Within r²SCAN ΔSCF on r²SCAN+rVV10 geometries, a surface Ru atom (bonded to 6 Al and 4 Ru, and to 2 Cl of the adsorbate; 0.2 Å above the adsorbate-free surface's top heavy atom) beside reacted InCl3 (split into ClIn (on Ru) and 2 × Cl (on Al and Ru)) on pristine RuAl(110) (coverage 1.00 per nm²) (remark: its lab check passed, but had no case like this; other products may be lower) is found to have a core-level Ru 3d5/2 binding-energy shift (relative to the substrate's own line) of 0.20 eV, an initial-state part of the Ru 3d5/2 shift (relative to the substrate's own line) of 0.38 eV and a final-state (screening) part of the Ru 3d5/2 shift (relative to the substrate's own line) of -0.18 eV.